At the r2SCAN meta-GGA level, B2 ruthenium aluminide shows a r2SCAN electron-phonon resistivity at 300 K in the lowest-resistivity direction of 6.77 μΩ cm, a maximum-to-minimum directional resistivity ratio from the r²SCAN functional of 1.00, a ρph(77 K) from Ziman's formula with r2SCAN of 0.91 μΩ cm, a phonon-limited temperature coefficient of resistivity α (r2SCAN, 300 K) of 0.373 % per K, an electron transport lifetime τtr at 300 K (Drude model, r2SCAN) of 11.2 fs and a r2SCAN plasma frequency of 8.02 eV.

At the r2SCAN meta-GGA level, HfNiCu2 [Pmmn] shows a r2SCAN electron-phonon resistivity at 300 K in the lowest-resistivity direction of 14.92 μΩ cm, a maximum-to-minimum directional resistivity ratio from the r²SCAN functional of 2.42, a ρph(77 K) from Ziman's formula with r2SCAN of 4.14 μΩ cm, a phonon-limited temperature coefficient of resistivity α (r2SCAN, 300 K) of 0.355 % per K, an electron transport lifetime τtr at 300 K (Drude model, r2SCAN) of 12.0 fs and a r2SCAN plasma frequency of 4.14 eV.